Calculated properties

According to LAK on r2SCAN geometries, an O atom (bonded to 2 In, 1 Ga and 1 Zn; 2.57 Å from the defect) at an O vacancy holding one H (charge +1; as H on metal; the missing O was bonded to 2 In, 1 Ga and 1 Zn; nearest metals Ga at 1.8 Å, In at 2.2 Å, In at 2.6 Å, Zn at 3.6 Å and Zn at 3.7 Å) in a-InGaZnO4 at a low density of 5.53 g/cm³ (remark: such values missed their lab check; a learned potential made the glass; includes a lasting rearrangement of the glass) has an electric quadrupole coupling constant C_Q of the O-17 nucleus of 3.19 MHz.